Computed values

- intermetallic BaMg2AgGa (I4mm): AM05 (remark: doubtful: it relaxed to a cell whose proportions differ from the given one's by over 8%) density of states within about 0.2 eV of the Fermi energy 0.848 states/eV per atom
- L12 Ni3Sn (Pm-3m): OFR2 density of states within about 0.2 eV of the Fermi energy 0.685 states/eV per atom, average band velocity magnitude at E_F 1.477 10⁵ m/s
- intermetallic HfTaMo4 (Cmmm), in the TiTaMo4 lattice: r2SCAN+SOC density of states within about 0.2 eV of the Fermi energy 0.486 states/eV per atom
- Zr3MoN4 (Pmm2): rVV10 density of states within about 0.2 eV of the Fermi energy 0.443 states/eV per atom